r2SCAN run on a-InGaZnO₄ at a low density of 4.75 g/cm³, O atom (bonded to 2 In and 1 Ga; 2.82 Å from the defect) at an O vacancy holding one H (charge -1; as H on metal; the missing O was bonded to 2 In and 1 Ga; nearest metals Ga at 1.6 Å, In at 2.3 Å, Ga at 3.3 Å, In at 3.6 Å and In at 3.7 Å) (remark: such values missed their lab check; a learned potential made the glass; metals trap two of the electrons, and in HSE06 such forms are almost never as stable as charge +1) finished: nuclear quadrupole coupling constant C_Q of ¹⁷O = 5.14 MHz, electric field gradient asymmetry parameter = 0.68
LAK on r2SCAN geometries run on amorphous In-Ga-Zn-O (In:Ga:Zn = 3:1:2), O atom (neighbours Ga at 1.84 Å (which has 4 O), Zn at 1.95 Å (4 O), Ga at 1.96 Å (5 O); 2.96 Å from the defect) at an O vacancy (charge 0; the missing O was bonded to 1 In, 1 Ga and 2 Zn; nearest metals In at 1.4 Å, Zn at 1.8 Å, Zn at 2.6 Å, Ga at 3.0 Å and Ga at 3.6 Å) (remark: such values missed their lab check; a learned potential made the glass) finished: nuclear quadrupole coupling constant C_Q of ¹⁷O = 5.73 MHz, electric field gradient asymmetry parameter = 0.56
r2SCAN run on indium gallium oxide (amorphous, 3 In per 1 Ga), O atom (bonded to 4 In; 3.39 Å from the defect) at interstitial H (charge -1; as a hydroxyl; nearest metals In at 2.6 Å, In at 2.6 Å, In at 2.6 Å, In at 2.8 Å and In at 3.1 Å) (remark: such values missed their lab check; a learned potential made the glass; it may ionize in a larger cell; metals trap two of the electrons, and in HSE06 such forms are almost never as stable as charge +1; includes a lasting rearrangement of the glass) finished: nuclear quadrupole coupling constant C_Q of ¹⁷O = -3.58 MHz, electric field gradient asymmetry parameter = 0.52
LAK on r2SCAN geometries run on amorphous In-Ga-Zn-O (In:Ga:Zn = 1:1:2), O atom (bonded to 2 Ga and 1 Zn; 2.95 Å from the defect) at an O vacancy (charge +2; the missing O was bonded to 1 Ga and 2 Zn; nearest metals Zn at 2.4 Å, Zn at 2.5 Å, Ga at 3.0 Å, Zn at 3.6 Å and Zn at 3.6 Å) (remark: such values missed their lab check; a learned potential made the glass) finished: nuclear quadrupole coupling constant C_Q of ¹⁷O = 3.70 MHz
r2SCAN run on amorphous In2O3, O atom (bonded to 4 In at 2.07 to 2.47 Å), defect-free, quenched sample 1 (remark: such values missed their lab check; a learned potential made the glass) finished: nuclear quadrupole coupling constant C_Q of ¹⁷O = 5.56 MHz, electric field gradient asymmetry parameter = 0.45
HSE06 on r2SCAN geometries run on amorphous In-Ga-Zn oxide (In:Ga:Zn = 1:3:2), O atom (bonded to 1 Ga and 2 Zn; 3.33 Å from the defect) at an O vacancy holding one H (charge -1; as H on metal; the missing O was bonded to 1 In, 1 Ga and 1 Zn; nearest metals Zn at 1.5 Å, Ga at 1.6 Å, In at 2.4 Å, Ga at 3.1 Å and Zn at 3.3 Å) (remark: such values missed their lab check; a learned potential made the glass; the structure isn't a minimum in HSE06; metals trap two of the electrons, and in HSE06 such forms are almost never as stable as charge +1) finished: nuclear quadrupole coupling constant C_Q of ¹⁷O = 5.67 MHz
r2SCAN run on amorphous In-Ga-Zn oxide (In:Ga:Zn = 3:1:1), O atom (neighbours In at 2.03 Å (which has 5 O), In at 2.04 Å (4 O), In at 2.15 Å (6 O); 2.81 Å from the defect) at an O vacancy holding one H (charge -1; as H on metal; the missing O was bonded to 3 In and 1 Ga; nearest metals Ga at 1.7 Å, In at 2.4 Å, In at 2.6 Å, In at 2.9 Å and In at 3.4 Å) (remark: such values missed their lab check; a learned potential made the glass; it may ionize in a larger cell; metals trap two of the electrons, and in HSE06 such forms are almost never as stable as charge +1; includes a lasting rearrangement of the glass; the sign means little, as η is near 1) finished: nuclear quadrupole coupling constant C_Q of ¹⁷O = 3.09 MHz, electric field gradient asymmetry parameter = 0.97
HSE06 on r2SCAN geometries run on indium gallium oxide (amorphous, 1 In per 5 Ga), O atom (bonded to 1 In and 2 Ga; 2.17 Å from the defect) at an O vacancy (charge +2; the missing O was bonded to 4 Ga; nearest metals Ga at 2.2 Å, Ga at 2.2 Å, Ga at 2.5 Å, Ga at 2.7 Å and Ga at 3.5 Å) (remark: such values missed their lab check; a learned potential made the glass) finished: nuclear quadrupole coupling constant C_Q of ¹⁷O = 6.68 MHz
HSE06 on r2SCAN geometries run on amorphous In-Ga-Zn-O (In:Ga:Zn = 4:2:3), O atom (bonded to 3 In and 1 Zn; to 2 In and 1 Zn without the defect; 3.58 Å from the defect) at interstitial H (charge -1; as a hydroxyl; nearest metals Zn at 2.5 Å, Zn at 2.5 Å, In at 2.6 Å, In at 2.9 Å and In at 3.0 Å) (remark: such values missed their lab check; a learned potential made the glass; it may ionize in a larger cell; metals trap two of the electrons, and in HSE06 such forms are almost never as stable as charge +1) finished: nuclear quadrupole coupling constant C_Q of ¹⁷O = 2.43 MHz
r2SCAN run on indium gallium oxide (amorphous, 1 In per 2 Ga), O atom (bonded to 2 In and 1 Ga; to 3 In and 1 Ga without the defect; 2.26 Å from the defect) at an O vacancy (charge +2; the missing O was bonded to 1 In and 2 Ga; nearest metals Ga at 2.1 Å, In at 2.1 Å, Ga at 2.2 Å, Ga at 2.6 Å and Ga at 3.4 Å) (remark: such values missed their lab check; a learned potential made the glass; includes a lasting rearrangement of the glass) finished: nuclear quadrupole coupling constant C_Q of ¹⁷O = 3.74 MHz, electric field gradient asymmetry parameter = 0.65
LAK on r2SCAN geometries run on amorphous In-Ga-Zn-O (In:Ga:Zn = 2:1:1), O atom (bonded to 1 In, 1 Ga and 1 Zn; 2.74 Å from the defect) at an O vacancy (charge +2; the missing O was bonded to 4 In; nearest metals In at 2.1 Å, In at 2.2 Å, In at 2.6 Å, In at 2.9 Å and In at 3.5 Å) (remark: such values missed their lab check; a learned potential made the glass) finished: nuclear quadrupole coupling constant C_Q of ¹⁷O = 2.80 MHz
HSE06 on r2SCAN geometries run on indium zinc oxide (amorphous, 1 In per 5 Zn), O atom (bonded to 4 Zn; 3.19 Å from the defect) at interstitial H (charge +1; as a hydroxyl; nearest metals Zn at 2.5 Å, Zn at 2.5 Å, Zn at 2.6 Å, Zn at 2.7 Å and Zn at 2.8 Å) (remark: such values missed their lab check; a learned potential made the glass; includes a lasting rearrangement of the glass) finished: nuclear quadrupole coupling constant C_Q of ¹⁷O = 3.40 MHz